{"formula": "Au1 Sn4", "sg": "No. 88", "case": "(1 1 0) surface plane, 4.4 Å film", "xc": "BEEF-vdW", "remark": "doubtful: it includes the strain energy of another functional's geometry", "specific surface energy [J/m2]": 0.4}
{"formula": "Al2 Ni1 Sr1", "sg": "No. 160", "case": "(112̄0) surface plane, 4.2 Å film", "xc": "PBEsol", "remark": "doubtful", "density of states N(E) averaged over approximately EF ± 0.2 eV [states/eV per atom]": 0.938}
{"formula": "B2 Mo1 Ni1", "sg": "No. 62", "case": "(0 0 1) surface plane, 4.5 Å film", "xc": "PBEsol", "density of states N(E) averaged over approximately EF ± 0.2 eV [states/eV per atom]": 0.580}
{"formula": "C1 S1 Sc2", "sg": "No. 194", "case": "point defect Sb_S, 1 in 8", "xc": "r2SCAN+SOC", "density of states N(E) averaged over approximately EF ± 0.4 eV [states/eV per atom]": 0.109}
{"formula": "TiMo3S2Se6", "sg": "P3m1", "case": "Cr substituting for Mo (site 2 of 3), 1 in 12", "xc": "rVV10", "density of states N(E) averaged over approximately EF ± 0.4 eV [states/eV per atom]": 0.177}
{"formula": "C1 Ge3 Si2", "sg": "No. 119", "case": "(1 0 0) surface plane, 3.7 Å film, hydrogen-capped", "xc": "LDA", "E_vac − E_VBM [eV]": 4.6}
{"formula": "NiTa2F12", "sg": "P-1", "case": "sheet, 2 layers", "xc": "r2SCAN+rVV10", "electron affinity [eV]": 5.0}
{"formula": "CdZnSeTe", "sg": "I212121", "xc": "HISS", "calculated largest eigenvalue gap in the neighborhood of the Fermi level [eV]": 1.932, "calculated energy gap between occupied and unoccupied states [eV]": 1.932}
{"formula": "Mo3 N6 Nb1 Ti2", "sg": "No. 146", "case": "point defect B_N (site 1 of 2), 1 in 24", "xc": "PET-OMat-S (machine-learned potential)", "substitution energy [eV]": 2.0}
{"formula": "BaTiO3", "sg": "C2221", "case": "Fe substituting for Ti (site 1 of 2), 1 in 6", "xc": "PBEsol", "remark": "doubtful", "calculated largest eigenvalue gap in the neighborhood of the Fermi level [eV]": 0.619, "experiment": "BaTiO3 (P4mm): band gap = 3.3 eV (n-type)"}
{"formula": "Si1 Zr2", "sg": "No. 140", "case": "point defect Y_Zr, 25% Y", "xc": "r2SCAN", "a [Å]": 6.756, "c-axis length [Å]": 5.414, "average distance from the dopant site to its 15 nearest neighbors [Å]": 3.286, "ΔV_atom/V_atom [%]": 6.120}
{"formula": "Li1 Nb2 O8 Ta1", "sg": "No. 2", "xc": "HSE06", "calculated band-gap energy [eV]": 4.8}